Computed values

compound  space group  theory  result
Cu$_3$AsS$_4$  Amm2, no. 38  hybrid DFT (HSE06)  DOS within ~0.4 eV of E$_F$ 0.311 states/eV per atom
BAl$_4$N$_2$P$_3$  I$\bar{4}$m2, no. 119  DFT (LDA)  DOS within ~0.2 eV of E$_F$ 0.109 states/eV per atom